Simulation summary

cubic diamond (C), (111)-plane biaxial strain: +1.5%; non-SCC DFTB (tight binding); energy relative to the unstrained structure 10.35 meV per atom; average of the two in-plane principal stresses (tension taken as positive) 18.72 GPa
PdAg2Cu3Sn2 [Pm], -2.4% uniaxial strain along [100]; DFT (PBE); d_max from Pd to its first coordination shell 2.975 Å; strain averaged over the two transverse directions 0.887 %
Cd3ZnTe4 [P3m1]; PBE0@PBE; calculated minimum direct band gap 2.241 eV
ordered In0.5Ga0.5Te [P-6m2]; SevenNet-0+D3(BJ) (machine-learned potential); bulk modulus B0 25 GPa
Mg2Zn2TeSe3 [Fmm2], +1.5% biaxial strain in the (001) plane; DFT (PBEsol); calculated energy gap 1.36 eV
ordered GaTe0.5Se0.5 [P-3m1], (0001)-plane biaxial strain: +1.2%; PBE+D3(BJ); min. optical phonon freq. at Γ (imag. as negative) 12.73 cm⁻¹
B2 TiCo [Pm-3m]; DFT (PBE) (remark: without LO-TO splitting); highest Γ-point phonon frequency 229 cm⁻¹
Ba2O6PbTi [P4/mmm]; MACE-MPA-0 (machine-learned potential); bulk modulus B0 122 GPa
CoSiTi [P-62m], (11-20)-plane biaxial strain: -1.2%; DFT (PBE); cell length a 5.983 Å; cell parameter along the c axis 3.668 Å; density 5.845 g/cm3; mean nearest-neighbour (NN) spacing 2.397 Å; shortest bond length from Ti to its first coordination sphere 2.549 Å; d_max from Ti to its first coordination shell 3.119 Å
ordered HgS0.5Se0.5 [P-4m2]; PET-OMAD-S (machine-learned potential); volume per atom 27.0 Å³/atom
AuCu5I6 [P3m1]; DFT (PBE); calculated minimum direct band gap 1.262 eV
CaFe2GeO6 [C2]; PBE+U; calculated band gap on the k-point mesh, which may exceed the true gap (0 if below 0.1 eV) 2.46 eV
tetragonal perovskite O3PbTi; DFT (PBEsol) (remark: doubtful); average electron effective mass 0.84 mₑ
bronze-phase O2Ti, (100)-plane biaxial strain: +1.5%; DFT (PBE); calculated minimum direct band gap 2.900 eV [measured: unstrained O2Ti (anatase, I41/amd): smallest direct gap = 3.5 eV]
GaPtRe2 [Pmmm]; MACE-MPA-0 (machine-learned potential); heat of formation 0.16 eV per atom
IrAl [Pnma], on the lattice of IrSi; DFT (PBE); calculated energy gap 0.00 eV
AsLi2O6Sb [R3]; SCAN; calculated energy gap 3.88 eV
ordered ZnS0.2Te0.8 [R3m]; DFT (PBE); heat of formation -0.49 eV per atom
ordered Cd0.25Zn0.75O [Pm], biaxially strained by +3% in the (001) plane, cell otherwise fixed; BLYP; energy relative to the unstrained structure 17.41 meV per atom; average of the two in-plane principal stresses (tension taken as positive) 6.325 GPa
Al3PAs2 [I-4m2]; DFT (LDA); ε(0) 11.1
IrTe2 [P-3m1]; optB88-vdW (remark: without LO-TO splitting); highest Γ-point phonon frequency 159 cm⁻¹
Ca3OSn [Pm-3m], using the Sr3SnO cell parameters; DFT (PBE); bulk modulus B0 21 GPa
GeHgLi2O4 [C222_1], uniaxial strain ε = +3% along [010]; HSE06@PBE; calculated energy gap 2.94 eV
Al2NiTa [I-4m2], uniaxial strain ε = -4.5% along [001]; MACE-MPA-0 (machine-learned potential); volume per atom 14.5 Å³/atom